the loss of Cl⁻ from InCl₃(AsH₃) on gas-phase electron attachment to leave neutral InCl₂(AsH₃) was studied in PBE0-D3(BJ)//ωB97X-D3(BJ) (remark: not checked against measurements), where its thermochemical threshold energy at 0 K equals 0.30 eV. Within PBE0-D3(BJ)//ωB97X-D3(BJ), the gas-phase ion-pair formation e⁻ + CuMe2 → CuMe⁺ + CH3⁻ + e⁻ (remark: not checked against measurements) is found to have a thermochemical threshold energy at 0 K of 9.90 eV.